Computed values

Mg3Zn5O8 (space group P3m1), neutral Zn-on-Mg antisite (site 2 of 3), 48-atom cell, from the pure elements / DFT (PBEsol) / formation energy E_f: 2.40 eV
ordered In₀.₂Ga₀.₄Al₀.₄As (space group I-4m2) / DFT (PBEsol) / electron effective mass: 0.05 mₑ
In2SeS, neutral In vacancy (next to 1 In and 3 S) in a sheet, 36-atom cell / DFT (r2SCAN) / net spin magnetic moment per cell: 1 Bohr magnetons / highest spin moment of any atom: 0.120 Bohr magnetons
delta-SnAu, (10-10) surface, d_slab = 3.8 Å / DFT (PBE) / surface energy: 0.43 J m⁻²